| Crystal | Symmetry | System | Functional | Remark | Result |
|---|---|---|---|---|---|
| SiH3(NEt2) adsorbed on α-cristobalite SiO2(101) with 4.9 single silanols per nm² | - | adsorbed without dissociation, 0.61/nm² | rev-vdW-DF2//r2SCAN+rVV10 | the same calculation in r2SCAN+rVV10 missed its lab check | energy of adsorption, negative when adsorption is favorable -0.80 eV |
| amorphous In-Ga-Zn oxide (In:Ga:Zn = 3:2:1) | - | Ga atom (bonded to 4 O at 1.82 to 1.90 Å), defect-free, quenched sample 1 | HSE06 on r2SCAN geometries | such values missed their lab check; a learned potential made the glass | C_Q(⁷¹Ga) -16.7 MHz |
| amorphous In-Zn oxide (In:Zn = 5:1) | - | O atom (bonded to 4 In; 3.99 Å from the defect) at interstitial H (charge -1; as H on metal; nearest metals Zn at 1.6 Å, In at 1.9 Å, In at 2.9 Å, Zn at 3.1 Å and In at 3.5 Å) | LAK on r2SCAN geometries | such values missed their lab check; a learned potential made the glass; usually not the lowest form at this charge | C_Q (e²qQ/h) of ¹⁷O -1.33 MHz |
| reaction N2* → 2 N* on Co/Si-terminated CoSi(100) precovered with 15.4 Si per nm² | - | lateral cell area: 1.17 nm² | rev-vdW-DF2 | this method missed its lab check on clean surfaces' barriers; the surface itself rearranges; it binds differently on the clean surface | transition-state destabilization relative to the clean surface, both energies referenced to the gas (positive = less stable) -0.98 eV |
| an isolated pair of neutral Mn and Sr atoms | - | lowest electronic state found, relative to the separate atoms | scalar-relativistic LDA | not checked against measurements | interatomic potential at 2 Å 0.492 eV; interatomic potential at 2.2 Å 0.075 eV; interatomic potential at 2.4 Å -0.011 eV; interatomic potential at 2.6 Å -0.182 eV; interatomic potential at 2.8 Å -0.350 eV; interatomic potential at 3 Å -0.366 eV |
| unpassivated a-Al2O3 slab without adsorbates | - | MoCl5 adsorbed on a full inhibitor layer of (dimethylamino)trimethylsilane (bound by SiMe3(NMe2) → SiC4H12N* + CH3*; 0.9 per nm²), in-plane cell area 1.11 nm², pressure of the gas 10 Pa | transition-state theory on HSE06-D3(BJ)//r2SCAN+rVV10 | not checked against measurements; one patch of a glass that a learned potential made; with estimated vibrations | lg θeq for molecular adsorption at 400 °C, with no reactions considered -2.6 |
| In-Zn-O in the amorphous phase (In:Zn at. ratio 1:3) | - | Zn atom (bonded to 4 O; to 5 O without the defect; 3.90 Å from the defect) at an O vacancy holding two H (charge +2; as one H on metal and a hydroxyl; the missing O was bonded to 1 In and 3 Zn; nearest metals Zn at 1.9 Å, Zn at 1.9 Å, In at 2.4 Å, Zn at 2.5 Å and Zn at 3.0 Å) | HSE06 on r2SCAN geometries | such values missed their lab check; a learned potential made the glass; the sign means little, as η is near 1 | nuclear quadrupole coupling constant C_Q of ⁶⁷Zn 18.4 MHz |
| nickel monoaluminide (NiAl) | #221 | substrate-free layer, 0.61 nm thick, parallel to the (110) plane, 3 atomic planes, ordered array of 8.6 H adatoms per nm² on the upper surface, at 300 K, current flow in the [001] direction, resolved by projecting onto atom-centered spheres | r²SCAN | - | G_ads/G_total (ballistic, adsorbed H) 0.7 %; layer-resolved ballistic conductance fraction (layer 1 from the top, mixed Al–Ni plane) 26.7 %; layer-resolved ballistic conductance fraction (layer 2 from the top, mixed Al–Ni plane) 33.7 %; layer-resolved ballistic conductance fraction (layer 3 from the top, mixed Al–Ni plane) 38.9 % |
| HNEt2 adsorbed on Ru(0001), with a full layer of H in fcc hollows | - | adsorbed without dissociation, 0.99/nm² | r2SCAN+rVV10 | - | q_ads (Bader, net) 0.13 e; adsorbate-induced work-function shift, Δφ -1.00 eV |
| D019 Al3Y(0001) under a thin melt-quenched Al2O3 layer | - | surface cell of 137 Å², layer of 51 atoms/nm², ensemble average over 2 samples | LAK + Boltzmann transport | the same calculation in r2SCAN missed its lab check on pure metals; a learned potential made the layer | non-specularity 1 − p of electron scattering (0 if specular) 0.791; (ρ_film − ρ0)·t/2 for a thick film with two identical surfaces 45.36 μΩ cm nm |
| InGaZnO4 quenched into the amorphous state at 270 K ps⁻¹ | - | Ga atom (neighbours O at 1.83, 1.88 and 1.96 Å; H at 1.52 Å; nearest metal In at 3.08 Å; 1.52 Å from the defect) at an O vacancy holding two H (charge 0; as two H on metals; the missing O was bonded to 2 In and 1 Ga; nearest metals Ga at 1.8 Å, In at 2.3 Å, Zn at 2.8 Å, In at 2.9 Å and Zn at 3.5 Å) | r2SCAN ΔSCF | not checked against measurements; a learned potential made the glass; includes a lasting rearrangement of the glass | Ga 2p chemical shift in binding energy, referenced to the average of all Ga sites in the defect-free film -0.10 eV |
| gas-phase abstraction Ir(MeCp)(cod) + H → Ir(cyclo[C(CH2)CHCHCHCH])(cod) + H2 | - | cod: 1,5-cyclooctadiene | PBE0-D3(BJ)//ωB97X-D3(BJ) | the same calculation in ωB97M-V missed its lab check on transition metals' reaction enthalpies | ΔrH(298 K) -46.5 kJ mol⁻¹ |
| 4H-SiC/SiO2 heterostructure formed on the polar faces (model no. 3) | - | C atom (bonded to 1 F at 1.43 Å and 3 Si at 1.88 to 1.90 Å; bonded to the added F; 0.8 Å into the 4H-SiC from the interface at the C face (000-1) of 4H-SiC) at a C dangling bond (backed by three Si) with added F (charge -2; 0.1 Å into the 4H-SiC from the interface at the C face (000-1) of 4H-SiC) in a stack | PBEsol ΔSCF on HSE06 geometries | atoms' shifts narrowly missed their lab check; one small model of the interface | C 1s core-level shift relative to the mean binding energy inside defect-free 4H-SiC 1.08 eV; C 1s core-level shift in the initial-state approximation, relative to the average for atoms inside the 4H-SiC in the absence of the defect 0.73 eV; final-state contribution to the C 1s core-level shift relative to the mean line inside defect-free 4H-SiC 0.35 eV |
| N in-diffusion saddle point at the (111)-oriented Ir surface | - | 1.7 N/nm², most stable surface site ↔ most stable subsurface site within the top 2.15 Å | rev-vdW-DF2 | - | vibrational wavenumber of N in the frozen host (lower of two modes normal to the path) 732 1/cm; ν⊥(N) (higher of two modes perpendicular to the path, fixed host) 734 1/cm |
| H/Si0.5Ge0.5(100)-(2×1) with two H per dimer (one on each atom) | - | band of the bend of GeH bonded to Ge and two Si (2 modes per cell) at the reacting site after the step Si-H* + Hf(NMe2)4 → Si-Hf(NMe2)3* + HNMe2, A_cell = 1.2 nm² | r2SCAN+rVV10 | not checked against measurements; this method's intensities are noisy on Si and Ge, and weak ones by twofold or more; one random arrangement of the alloy; the product may have lower forms | per-cell infrared absorption intensity for light polarized normal to the surface 0.7 km/mol |
| bixbyite indium oxide | #206 | iron in an interstitial position, defect density 1e20 cm-3, +3 charge state, 5 unpaired spins, electron-phonon scattering not included | r2SCAN + T-matrix and Boltzmann transport | this method missed its lab check on dopants that give free carriers; the defect's scattering is probably a little low; leaves out scattering by the defect's spin or reorientation | average rate of phonon scattering by defects at 0.5 THz from bond-stiffness changes alone 0.71 ns⁻¹; average rate of phonon scattering by defects at 1 THz from bond-stiffness changes alone 27 ns⁻¹; average rate of phonon scattering by defects at 1.5 THz from bond-stiffness changes alone 310 ns⁻¹; average rate of phonon scattering by defects at 2 THz from bond-stiffness changes alone 120 ns⁻¹; average rate of phonon scattering by defects at 3 THz from bond-stiffness changes alone 170 ns⁻¹; average rate of phonon scattering by defects at 4 THz from bond-stiffness changes alone 150 ns⁻¹ |
| gas-phase electron-impact dissociative ionization e + FeH2 → FeH⁺ + H + 2e | - | - | B2GP-PLYP-D3(BJ)//ωB97X-D3(BJ) | not checked against measurements | thermodynamic threshold (T = 0 K) 10.27 eV |
| AlN in the flat-layer P6_3/mmc-type hexagonal structure (planarity imposed), 8.33% of cation sites occupied by Gd | - | wz (0001) in-plane lattice, ε∥ = -3%, 1 SQS, Al44Gd4N48 | PBEsol | not checked against measurements | energy above the wurtzite film 617.5 meV per formula unit |
| MeSH adsorbed on amorphous Si3N4 with 4.3 NH2 and 4.3 NH per nm² | - | coverage 0.86 per nm², intact | HSE06-D3//r2SCAN+rVV10 | not checked against measurements; one small patch, and a learned potential made the glass; the surface is metastable, as it has a lower form | energy of adsorption, negative when adsorption is favorable -0.70 eV |
| *MoO(OH)Br2 → *MoO2Br2 + *H over Mo(321) | - | - | RPBE//rev-vdW-DF2 | - | barrier height from the adsorbed reactant to the transition state 0.66 eV |
| gaseous In(NCO) | - | name: (isocyanato)indium | ωB97X-D3(BJ) | - | r(In-N) 2.108 Å |
| zinc-blende GaAs | F-43m | Al migration by the interstitial mechanism, path: the lowest for long-range travel, charge +3 | r²SCAN | this method missed its lab check | lowest principal value of the migration dipole tensor, P_saddle − ⟨P_ground⟩ with the ground state averaged over its orientations (positive when it dilates the lattice) -0.6 eV; intermediate principal value of the saddle-point elastic dipole tensor relative to the orientation-averaged ground state (positive = expansive) 0.6 eV; ΔP_max, largest principal elastic dipole of the transition state after subtracting the orientation-averaged ground-state dipole (positive for dilatation of the crystal) 0.6 eV |
| R-type MoSe2 homobilayer with AbA BcB stacking | - | ε_biaxial = +1%, registry given bottom first, anions in caps | r2SCAN+rVV10 | not checked against measurements | distance from the top atomic plane of the lower layer to the bottom atomic plane of the upper layer 3.243 Å; electrostatic potential difference (vacuum above minus vacuum below) -51.5 mV; interlayer shear frequency ωS in the rigid-layer model 16.6 1/cm; interlayer breathing frequency ωLB in the rigid-layer model 28.4 1/cm; VB splitting at K (top two bands) 55 meV; V_top − V_bottom (mean electrostatic potential at each layer's atoms) -49.5 mV |
| monoclinic hafnium oxide | #14 | molybdenum atom occupying a hafnium lattice site, N↑ − N↓ equivalent to 1 μB at q = +1 and 2 μB at q = 0 | r2SCAN + one-dimensional multiphonon theory with HSE06 coupling | other routes probably dominate; such values missed their lab check badly, and real capture can be far faster | direct multiphonon electron capture cross-section at room temperature, charge state +1 5.7e-21 cm² |